According to rSCAN, antifluorite Mg2Ge (remark: doubtful: it includes the strain energy of another functional's geometry) has an E_f of -0.36 eV atom⁻¹. In the lab, it shows a formation enthalpy of -115.2 kJ/mol (cubic, 298 K).